HfZrO4 (Pc), La on Zr's site next to W on Hf's site, polar orthorhombic phase, Hf and Zr in alternate (001) planes, charge -1, spin 1, about C1 symmetry, nucleus: O with 1 W at 2.10 Å, 2 Zr at 2.15 to 2.32 Å and 1 Hf at 2.21 Å, 2.1 Å from the atom with the most spin / DD-PBE0 on HSE06 geometries / isotropic hyperfine interaction with the oxygen-17 nucleus: 1.12 MHz / A_dip(¹⁷O) (A∥ = A_iso + 2A_dip): 1.83 MHz / ¹⁷O nuclear quadrupole coupling e²Qq/h: -1.62 MHz / Voronoi spin population of the atom: 0.059 electrons
amorphous In-Zn-O with In:Zn = 1:1, Zn atom (neighbours O at 1.90, 1.92 and 2.01 Å; H at 1.66 Å; nearest metal Zn at 2.98 Å; 1.66 Å from the defect) at an O vacancy holding two H (charge +2; as one H on metal and a hydroxyl; the missing O was bonded to 3 In and 1 Zn; nearest metals Zn at 1.8 Å, In at 2.2 Å, In at 2.3 Å, In at 2.8 Å and In at 3.0 Å) / LAK ΔSCF on r2SCAN geometries (remark: not checked against measurements; a learned potential made the glass; without the cell's charged background, about 0.2 eV higher per unit of positive charge) / core-electron binding energy shift ΔCEBE of Zn 2p from the Zn mean in the defect-free film: 0.92 eV
amorphous InGaZnO_x (In/Ga/Zn molar ratio 1/1/4), O atom (bonded to 1 Ga and 2 Zn; 3.06 Å from the defect) at an O vacancy with one H 4.2 Å away (charge -1; as H on metal; the missing O was bonded to 4 Zn; the metals nearest to the vacant site are Zn at 1.5 Å, Zn at 1.7 Å, In at 2.1 Å, Zn at 2.7 Å and Zn at 3.3 Å) / r2SCAN meta-GGA (remark: such values missed their lab check; a learned potential made the glass; it may ionize in a larger cell; metals trap two of the electrons, and in HSE06 such forms are almost never as stable as charge +1) / ¹⁷O NMR quadrupolar coupling parameter C_Q: 5.07 MHz / electric field gradient asymmetry parameter: 0.47
hydrogen-terminated Ge(001)-2×1 surface, reaction SnCl4(g) + H* → SnCl3* + HCl(g) (exchange with a surface group; the two bonds swap partners) at a surface Ge atom, 2.56 nm² cell / r2SCAN+rVV10 / d(Sn-Ge) of the new bond, product: 2.62 Å
otherwise H-terminated 4H-SiC(000-1), reaction B(CH3)3(g) → B(CH3)2* + CH3* (dissociative adsorption) at two neighbouring top atoms (bare C and bare C), 0.98 nm² cell / r2SCAN+rVV10 (remark: not checked against measurements) / ΔE_rxn from the separated reactants to the product: -3.52 eV
(101) surface of α-cristobalite SiO₂ with 4.9 Q³ silanols/nm², band of the O-H stretch of hydrogen-bonded OH bonded to Ge (mixed with the O-H stretch of hydrogen-bonded OH bonded to Si; the lower in wavenumber of 2 such; one mode per cell) at the reacting site before the step Ge-O-H* + HfCl4 → Ge-O-HfCl3* + HCl (earlier: GeCl4 binds at O-H and loses Cl as HCl, then H2O replaces the grafted group's Cl with OH, releasing HCl (three times)), 1.6 nm² cell / DFT (PBEsol) / average length of the bonds undergoing the stretching vibration: 1.009 Å
SiHCl₃* dissociation to SiCl₃* and H* on NiSi(010) with mixed Ni/Si termination (indexed with b < a < c) / RPBE//rev-vdW-DF2 (remark: not checked against measurements) / surface reaction energy ΔE, each adsorbate in its own cell: -0.63 eV
amorphous In-Ga-Zn oxide (In:Ga:Zn = 3:2:1), O atom (neighbours Ga at 1.83 Å (which has 5 O), In at 2.07 Å (5 O), In at 2.13 Å (6 O)), defect-free, quenched sample 7, 1 eV broadening, energy scale calibrated to ZnO's measured peak / LAK with a full core hole on r2SCAN geometries (remark: not checked against measurements; a learned potential made the glass) / O K-edge absorption cross section at the 1st of 3 peaks: 0.72 Mb / O K-edge XAS intensity at the top of peak 2 of 3 (as a cross section): 0.82 Mb / maximum cross-section of the 3rd of 3 peaks in the O K-edge absorption spectrum: 0.45 Mb